Simulation summary

When Ga substituting for Si in MoZr₂Si₂ in P4/mbm (1 in 12) is calculated with DFT-r2SCAN, the length of lattice vector a is 6.736 Å, the c lattice constant is 3.789 Å, the average nearest-neighbor distance at the 9-coordinate dopant site is 2.717 Å and the ΔV_atom/V_atom is 0.414 %.
When a neutral Se-on-In antisite (5-fold site) in In3Se2 in Fdd2 (30-atom cell, In-rich) is calculated with DFT-HSE06 (remark: doubtful: it includes the strain energy of another functional's geometry), the formation energy is 0.74 eV.
We ran DFT-HSE06 on the (010) facet of BiLaO₂Se in P2₁/m (8.1 Å film) and found that its average distance from each atom to its closest neighbor is 2.363 Å, its slab thickness between the outermost nuclei is 6.096 Å and its minimum atomic pair distance r_min is 2.111 Å.
We ran DFT-HSE06 on a (11-20) film of HfTe (about 7 Å thick) (remark: doubtful: this k-mesh is coarse for a metal) and found that its conduction band minimum below the vacuum level is 3.44 eV.
We ran DFT-r2SCAN on Na substituting for Ca in Ga₄Zn₃PtCa₂ in P-4m2 (1 in 8) and found that its length of lattice vector a is 4.194 Å, its c lattice constant is 10.66 Å, its average nearest-neighbor distance at the 16-coordinate dopant site is 3.297 Å and its ΔV_atom/V_atom is -0.104 %.
We ran DFT-r2SCAN on Mn₆BSiGe in P-6 and found that its density of electronic states g(E) within roughly 0.4 eV on either side of the Fermi level is 0.502 states/eV per atom, its spin polarization P close to the Fermi level is -25.79 %, its largest single-site spin moment (m_max) is 3.245 μ_B and its mixing energy relative to Mn₆BGe₂ and Mn₆BSi₂ in the P-62m structure is 2.469 meV/atom.
When AuLaGe in P-6m2 is calculated with vdW-DF-cx, the density of electronic states g(E) within roughly 0.4 eV on either side of the Fermi level is 0.665 states/eV per atom.
We ran DFT-r2SCAN on Pb substituting for Fe in B2 CoFe in Pm-3m (1 in 16) and found that its energy of substitution is 2.52 eV.
When ordered Ba₀.₇₅Sr₀.₂₅ in P-6m2 is calculated with r2SCAN+SOC, the density of electronic states g(E) within roughly 0.4 eV on either side of the Fermi level is 1.680 states/eV per atom.
When In3GaPAs3 in P3m1 is calculated with DFT-r2SCAN, the length of lattice vector a is 4.196 Å and the c lattice constant is 13.83 Å.
We ran DFT-r2SCAN on the (110) facet of Nb₃Ti in Fm-3m (18.4 Å film) (remark: doubtful) and found that its density of electronic states g(E) within roughly 0.2 eV on either side of the Fermi level is 1.627 states/eV per atom.
When Y substituting for Ba in Ni₃Ba in P6₃/mmc (1 in 8) is calculated with PET-OMAD-S (machine-learned potential), the energy of substitution is -0.53 eV.
We ran DFT-PBEsol on Se substituting for O (site 3 of 6) in δ′-SrSiO3 in P21/c (1 in 24) and found that its energy of substitution is 5.05 eV.
We ran DFT-PBEsol on ordered Ba₁.₅Sr₀.₅Zn₄AlSn₃ in Fmm2 and found that its E_form is -0.39 eV/atom.
When a neutral Ni-on-Al antisite (next to 4 Al, 4 Nb and 4 Ni) in NbMoNi2Al4 in P-4m2 (32-atom cell) is calculated with DFT-PBEsol, the density of electronic states g(E) within roughly 0.4 eV on either side of the Fermi level is 0.815 states/eV per atom.
We ran DFT-r2SCAN on ordered Ta₂W₀.₅Mo₂.₅ in P4/mmm and found that its density of electronic states g(E) within roughly 0.2 eV on either side of the Fermi level is 0.527 states/eV per atom.